DFT results

W3Ga (Pm-3n) was studied in DFT-PBEsol, where its computed band gap Eg equals 0.00 eV.

Within PET-OMat-S (machine-learned potential), Ru7Zr (Fm-3m) is found to have a lowest zone-centre optic mode frequency (negative when imaginary) of 13.45 cm^-1.

Within r2SCAN+rVV10, PbAsSe (Pnna) is found to have a V/N of 29.0 Å³/atom.

Within rVV10, Nb3S2 (I4/mmm) is found to have an electronic density of states near the Fermi level (within about 0.2 eV) of 0.480 states/eV per atom, a G_Hill of 51.53 GPa, a VRH Young's modulus of 126.1 GPa, an elastic modulus C11 of 294.7 GPa, an elastic modulus C12 of 97.67 GPa and an elastic modulus C13 of 20.46 GPa.

InAuAg2 (P4/mmm) was studied in DFT-HSE06 (remark: doubtful: it includes the strain energy of another functional's geometry), where its enthalpy of formation equals -0.12 eV/atom.

Within DFT-PBEsol, monoclinic ZrO2 (+4.5% shear strain between [010] and [100]) (remark: doubtful) is found to have a harmonic average of the effective mass of holes over crystal directions of 2.862 m0.

Within PET-OMat-S (machine-learned potential), Al2CuIr4Mn (P4/mmm) is found to have an elastic modulus C44 of 138.0 GPa, a largest normal-mode wavenumber at the simulation cell's Brillouin-zone center of 349.5 cm^-1, a polycrystalline Poisson's ratio ν (Hill average) of 0.306, a polycrystalline longitudinal sound velocity of 4.994 km s⁻¹, an aggregate shear-wave velocity VS of 2.642 km s⁻¹ and a θD^el of 368.4 K.

Within rev-vdW-DF2, ZnSnS3 (R-3) is found to have a me* of 0.12 m0.

Within DFT-PBEsol, In4BiAs2Sb (P-4m2) is found to have a V/N of 32.1 Å³/atom.

AlIn6Sb7 (R3m) (+1.5% uniaxial strain along [1-100]) was studied in DFT-r2SCAN, where its average Poisson strain equals -0.388 %.

In the lab, Cu2Ag2O3 (I41/amd) shows an optical gap of 2.2 eV (direct, RF magnetron sputtered film). Within PBEsol+SOC, Cu2Ag2O3 (I4_1/amd) (at 9 GPa) is found to have a computed band gap Eg of 0.00 eV.

Experimentally, Cd0.75Hg0.25Te (alloy, F-43m) has an optical gap of 1.15 eV (film, electrodeposited as x = 0.72, annealed at 300 C with Hg loss, optical absorption). Within evGW0@r2SCAN, HgCd3Te4 (Fmm2) is found to have a computed minimum vertical band gap of 1.100 eV.

Cd2Nb2O7 (C2/m) was studied in MACE-MPA-0 (machine-learned potential), where its enthalpy of formation equals -2.19 eV/atom.

Within DFT-PBEsol, TaTi5Sb2 (P-4m2) (remark: doubtful: the average over energy may be far from the value at the Fermi level itself, and can even change the other way) is found to have an electronic density of states near the Fermi level (within about 0.2 eV) of 1.547 states/eV per atom.

Fe5PtPd4 (Cmmm) was studied in MACE-MPA-0 (machine-learned potential) (remark: without LO-TO splitting), where its top zone-centre optical mode equals 206 cm^-1.

As measured, unstrained Nb (Im-3m) has a band gap of 0 eV (a metal, no gap). bcc Nb (-1% uniaxial strain along [001]) was studied in BEEF-vdW, where its computed band gap Eg equals 0.00 eV.